Within DFT-r2SCAN, Cd2Ta2O7 [Fd-3m] is found to have an ε_s of 118.5.
LiTiNO [Pmmn] was studied in DFT-r2SCAN (remark: doubtful), where its orientationally averaged effective hole mass (harmonic average) equals 0.374 m_e.
Within mBEEF, the rubidium lithium thorium oxide Rb2Li2ThO4 [No. 12] is found to have a computed E_g^dir of 3.600 eV.
Within DFT-PBEsol, Ca4N2HI [R-3m] (remark: without LO-TO splitting) is found to have a top zone-centre optical mode of 775 cm^-1.